Calculated properties

Formula  Symmetry  Functional  Result
Ag13Au2  P-1  DFT-r2SCAN  resistivity times mean free path along worst axis 12.3 ×10⁻¹⁶ Ω m²
Zr4In2N  I41/amd  DFT-r2SCAN  resistivity times mean free path along worst axis 41.6 ×10⁻¹⁶ Ω m²
YMnCoC<sub>2</sub>  I-4m2  DFT-r2SCAN  resistivity times mean free path along worst axis 20.7 ×10⁻¹⁶ Ω m²
Sn<sub>2</sub>SbTe<sub>4</sub>  Cmmm  r²SCAN+rVV10  resistivity times mean free path along worst axis 32.2 ×10⁻¹⁶ Ω m²
SrCuGaAl  R3m  DFT-r2SCAN  resistivity times mean free path along worst axis 18.6 ×10⁻¹⁶ Ω m²
Sc2Ru3Zn  R-3m  DFT-r2SCAN  resistivity times mean free path along worst axis 15.0 ×10⁻¹⁶ Ω m²; spin polarisation of current -16 %
La<sub>6</sub>PtSn<sub>2</sub>  P-62m  DFT-r2SCAN  resistivity times mean free path along worst axis 59.5 ×10⁻¹⁶ Ω m²
Ni<sub>9</sub>IrPt<sub>2</sub>  P4/mmm  DFT-r2SCAN  resistivity times mean free path along worst axis 9.19 ×10⁻¹⁶ Ω m²; spin polarisation of current 48 %
Ce<sub>3</sub>NiPt<sub>2</sub>In<sub>3</sub>  P-62m  DFT-r2SCAN  resistivity times mean free path along worst axis 28.8 ×10⁻¹⁶ Ω m²; spin polarisation of current -48 %
NbZnAl<sub>2</sub>  P4/mmm  DFT-r2SCAN  resistivity times mean free path along worst axis 11.6 ×10⁻¹⁶ Ω m²
La<sub>2</sub>Co  R-3m  DFT-r2SCAN  resistivity times mean free path along worst axis 17.2 ×10⁻¹⁶ Ω m²
Ta<sub>4</sub>Cr<sub>3</sub>  P6/mmm  DFT-r2SCAN  resistivity times mean free path along worst axis 14.5 ×10⁻¹⁶ Ω m²; spin polarisation of current -1 %